First-principles data

vacant oxygen site near the boundary between (11-20)-oriented ZnO and its amorphous Al₂O₃ overlayer, 3.5 Å from interface 2 in a-Al₂O₃, coordinated by 3 Al | HISS (remark: one site in one model; one charge is only metastable; a nearby site is lower; a lower state of another sort isn't counted; not converged with the cell's size; a lower structure may be missing; the same calculation in HSE06 missed its lab check) | thermodynamic charge transition level ε(+2/+1) referenced to the ZnO valence band maximum: 3.58 eV